First-principles data

Within DFT (r2SCAN), AuPd$_{2}$Sc (P4/mmm, tetragonal) is found to have a principal EFG component V$_{zz}$ at the Au site of -12.3 ×10²¹ V/m², an electric field gradient asymmetry η at the gold nucleus of 0.00, an absolute value of eQV_zz/h at the gold nucleus of 162 MHz and an Au NQR frequency ν$_{NQR}$ (highest line) of 81.1 MHz.
Within DFT (r2SCAN), Ga$_{5}$Pt (I4/mcm, tetragonal) is found to have a principal EFG component V$_{zz}$ at the Pt site of 3.20 ×10²¹ V/m² and an electric field gradient asymmetry η at the platinum nucleus of 0.00.